First-principles data

## ordered VSnS1.5Se2.5 (Cm), nanosheet, layer count 1
DFT-LDA results
calculated electronic band gap: 0.00 eV

## Ti2NbPt3 (Imma), (001) facet, 11.8 Å thick layer
PBEsol+DMFT results
calculated electronic band gap: 0.00 eV

## YScCTe (P63mc)
hybrid DFT (HSE06) results
calculated electronic band gap: 0.00 eV

## SrMgGe3 (Cmcm), (001) facet, 8.1 Å thick layer
HSEsol results
calculated electronic band gap: 0.00 eV

## ordered Mg0.8Zn0.2Cu (P4/mmm), (110) facet, 6.5 Å thick layer
hybrid DFT (HSE06) results
calculated electronic band gap: 0.00 eV

## Pt10CdSbSi2 (I4/mmm)
HSEsol results
calculated electronic band gap: 0.00 eV

## Ca2NH (R-3m)
GW (G0W0@r2SCAN) results
calculated electronic band gap: 3.00 eV

## Rh8Al (I4/mmm), (110) facet, 17.0 Å thick layer
r2SCAN+D3(BJ) results
calculated electronic band gap: 0.00 eV

## Ba2AgCu (P21/m)
hybrid DFT (HSE06) results
calculated electronic band gap: 0.00 eV

## CoAg2Al2 (I4mm), (110) facet, 14.6 Å thick layer
DFT (r2SCAN) results
calculated electronic band gap: 0.00 eV

## Y2Ni2Sn, (010)-oriented film, slab thickness of about 11 Å
hybrid DFT (HSE06) results
calculated electronic band gap: 0.00 eV

## LiYbPb, (11-20)-oriented film, slab thickness of about 10 Å
hybrid DFT (HSE06) results
calculated electronic band gap: 0.00 eV